DFT results

Compound, Space group, Case, Functional, Theoretical bandgap energy [eV]
V2HfTa2C5, Immm, +0.8% biaxial strain in the (010) plane, PBEsol, 0.00
sodium hydride, Fm3̄m, +1.2% uniaxial strain along [001], HSE06@PBE, 4.83